Computed values

the reaction CH3CH2I* → CH2CH2I* + H* on Rh(111) precovered with 1.3 hfac per nm², 1.57 nm² cell, hfac: hexafluoroacetylacetonate by rev-vdW-DF2 (remark: this method missed its lab check on clean surfaces' barriers; any barrier to entering the layer is left out; further bonds break past the saddle) → transition-state energy referenced to the vapour-phase reactant -0.83 eV
ligand loss from adsorbed Mo(N(CH3)2)4 to adsorbed Mo(N(CH3)2)3 plus adsorbed N(CH3)2 on the (321) face of molybdenum precovered with 5.4 Al per nm², surface cell area 1.67 nm² by RPBE//rev-vdW-DF2 (remark: the top lies below the separated reactants or products) → transition-state energy referenced to the vapour-phase reactant 0.31 eV